Computed values

Calculations on monoclinic Cs2USe3 (cesium uranium selenide) (space group C2/m) with r2SCAN+rVV10 yield an E_above_hull of 0.0 meV per atom, an E_coh of 4.17 eV/atom, a density ρ of 5.67 g cm⁻³ and an energy of formation including the spin-orbit interaction of -1.560 eV/atom.
With HSE, we obtain for tetragonal Ta2RuSi2 (tantalum ruthenium silicide) (space group P4/mbm) a calculated band-gap energy of 0.00 eV.
With r²SCAN, we obtain for tetragonal La2Ni4ZnP3 (lanthanum nickel zinc phosphide) (space group P-4m2) an average Bader charge of La of 1.53 e, an average Bader charge of Ni of -0.14 e, an average Bader charge of Zn of 0.13 e and an average Bader charge of P of -0.88 e.
Calculations on trigonal CsInGa2Cl8 (cesium indium gallium chloride) (space group P-3) with r2SCAN+rVV10 yield a Vzz(Cs) of 1.13 ×10²¹ V/m², a Cs-site field-gradient asymmetry parameter of 0.00, a magnitude of the Cs quadrupole coupling constant of 0.094 MHz, a highest Cs NQR frequency of 0.020 MHz, a Vzz(In) of -2.72 ×10²¹ V/m² and an In-site field-gradient asymmetry parameter of 0.00.
With r²SCAN, we obtain for monoclinic Rb3Sr2RuO6 (rubidium strontium ruthenium oxide) (space group C2/m) an electron DOS mass mde of 12 m0, an effective density of states in the conduction band at 300 K of 1.1e+21 cm⁻³, a CB1–CB2 separation within the CBM spin channel of 0.01 eV, a hole effective mass of 9.1 m0, a mdh* of 15 m0 and an effective DOS Nv (T = 300 K) of 1.5e+21 cm⁻³.
Calculations on the 119Sn Mössbauer spectrum of Heusler Rh2CuSn (space group Fm-3m) with r²SCAN yield a tin isomer shift referenced to SnO2 or CaSnO3 of 1.30 mm/s and a quadrupole splitting ΔEQ of Sn of 0.00 mm/s.
With r²SCAN, we obtain for orthorhombic Sc-Co-Ga compound ScCoGa2 (space group Pnma) an average Bader charge of Sc of 1.54 e, an average Bader charge of Co of -0.91 e and an average Bader charge of Ga of -0.31 e.
With r²SCAN, we obtain for ScIrPdGa (space group F-43m) an electronic density of states N(EF) with SO coupling of 0.54 per eV per atom.
Calculations on tetragonal Fe4Ir2GaSi (iron iridium gallium silicide) (space group P-4m2) with r²SCAN yield an electronic density of states N(EF) with SO coupling of 0.51 per eV per atom.
With r²SCAN, we obtain for orthorhombic Hf2NiC (hafnium nickel carbide) (space group Cmcm) an intraband plasma frequency of 4.19 eV, an RMS Fermi velocity of 4.90 ×10⁵ m/s, an interconnect figure of merit ρλ of 15.1 ×10⁻¹⁶ Ω m², an ωp,min of 2.12 eV, a max. plasma freq. of 5.02 eV and an electrical resistivity times electron mean free path (ρ·λ) for transport along the best axis of 11.1 ×10⁻¹⁶ Ω m².
With r2SCAN+rVV10, we obtain for triclinic MnIn2Se3S (space group P1) a spacing between the uppermost valence band and the next one of like spin of 0.10 eV.
With r2SCAN+rVV10, we obtain for C18H20Cl6N2O2Pt (space group P-1) a second-order elastic constant C45 of 3.4 GPa, a second-order elastic constant C46 of -0.3 GPa and a second-order elastic constant C56 of -0.5 GPa.
Calculations on orthorhombic GaSiF5 (space group Immm) with r2SCAN shifted to the HSE06 gap yield a refractive index at 589 nm for light polarized along a of 1.63, a n (E ∥ b, λ = 589 nm) of 1.52 and a RI at 589 nm (along c) of 1.51.
With r²SCAN, we obtain for orthorhombic Ba-Sr-Ca compound BaSr2Ca10 (space group Fmmm) an atomic volume of 49.4 Å³/atom.
Calculations on orthorhombic strontium selenate (space group Cmcm) with r²SCAN yield an avg. Bader vol. (Sr) of 17.1 Å3, an avg. Bader vol. (Se) of 8.2 Å3 and an avg. Bader vol. (O) of 17.4 Å3.
With r2SCAN+rVV10, we obtain for trigonal NaAgMnTe2 (sodium silver manganese telluride) (space group P3m1) an ab-plane effective electron mass of 1.1 m0 and an effective mass of electrons along the crystallographic c axis of 14 m0.